Simulation summary

compound  case  functional  remark  harmonic band position averaged over modes with intensities as weights [1/cm]
α-cristobalite SiO2(101) with 4.9 single silanols per nm²  band of the bend of OH bonded to Si (mixed with the Si-O stretch of O bonded to Mo and Si; 2 modes per cell) at the reacting site before the step O-Mo(NMe2)3* → O-MoH(NMe2)2* + MeN=CH2 (earlier: Mo(NMe2)4 binds at O-H and loses NMe2 as HNMe2), 1.6 nm² cell  rev-vdW-DF2  such values missed their lab check in r2SCAN+rVV10  1019